First-principles data

Formula & Space group & Method & Result \\
\hline
tetragonal MgRaGe & P4/nmm & r²SCAN & ΔH_f -0.54 eV per atom \\
HfNi4Cu & F-43m & r²SCAN & lightness in the CIE L*a*b* color space 83; color coordinate a* 2; CIELAB b* 12; C* value in CIELAB color space 12 \\
Sc3BC3 & Cmcm & r²SCAN & DOS at the Fermi level 0.17 per eV per atom \\
Zr3Cu & P4/mmm & r²SCAN & Zr-4d N(E_F) per eV per Zr atom 0.72; Cu-3d N(E_F) per eV per Cu atom 0.089 \\